First-principles data

Task: estimate the PET-OMAD-S (machine-learned potential) result for Mg3Rh4Ti in P4/mmm.
Answer: c44 76.24 GPa, Poisson's ratio from the Hill-averaged bulk and shear moduli 0.285, polycrystalline P-wave velocity 5.547 km/s, polycrystalline transverse sound velocity 3.042 km/s and θD from the mean sound velocity 414.9 K